Computed values

formula, symmetry, system, theory, result
ordered Sn0.25Si0.25Ge0.5, R3m, "B_Si, 1 in every 7 substituted", DFT-LDA, N(E) within ~0.4 eV of EF 0.112 states/eV per atom
TiPt2S2Se4, Cm, -, PET-MAD-S 1.6+D3(BJ) (machine-learned potential), formation enthalpy -0.75 eV/atom